First-principles data

* Pr₂CuAg [No. 123]: DFT (r2SCAN) bulk modulus 60 GPa
* Si2Se [P2/c]: r²SCAN+rVV10 bulk modulus 43 GPa
* GdPdCd [No. 189]: DFT (r2SCAN) bulk modulus 87 GPa
* HfTa₃C₄ [No. 166]: DFT (r2SCAN) bulk modulus 316 GPa
* Ba₃(BO₃)As [No. 194]: r²SCAN+rVV10 bulk modulus 51 GPa
* Sc₂VIr₅B₂ [No. 127]: DFT (r2SCAN) bulk modulus 252 GPa
* Ca₄Al₂N [No. 65]: DFT (r2SCAN) bulk modulus 49 GPa
* Ti₄Sb₃ [No. 220]: DFT (r2SCAN) bulk modulus 109 GPa
* Bi₂(SeO₃)₃ [No. 14]: DFT (r2SCAN) bulk modulus 29 GPa
* Na₂UTiO₆ [No. 146]: DFT (r2SCAN) bulk modulus 79 GPa
* CsNdZnSe₃ [No. 63]: DFT (r2SCAN) bulk modulus 24 GPa
* Bi₈In₄Nb₃ReO₂₈ [No. 1]: DFT (r2SCAN) bulk modulus 91 GPa
* CuAl₃P₂Se₂ [No. 115]: r²SCAN+rVV10 bulk modulus 83 GPa
* ErInTe₂ [No. 166]: r²SCAN+rVV10 bulk modulus 35 GPa
* ottemannite (Sn₂S₃): DFT (r2SCAN) bulk modulus 22 GPa
* Ag4CuF5 [I4/m]: DFT (r2SCAN) bulk modulus 82 GPa
* Ta₂NbC₃ [No. 194]: DFT (r2SCAN) bulk modulus 328 GPa
* Zr2GeAsTe2 [P-4m2]: r²SCAN+rVV10 bulk modulus 49 GPa
* TbNi2Ge2 [I4/mmm]: DFT (r2SCAN) bulk modulus 131 GPa
* BaMg2Ag3 [Cmcm]: DFT (r2SCAN) bulk modulus 39 GPa
* ordered CdGeAs₀.₅P₁.₅ [No. 5]: DFT (r2SCAN) bulk modulus 70 GPa
* Ba2AsS3I [Pnma]: r²SCAN+rVV10 bulk modulus 34 GPa
* Ca₂Al₇ [No. 166]: DFT (r2SCAN) bulk modulus 65 GPa
* Cr₅Ge₃C [No. 193]: r²SCAN+rVV10 bulk modulus 85 GPa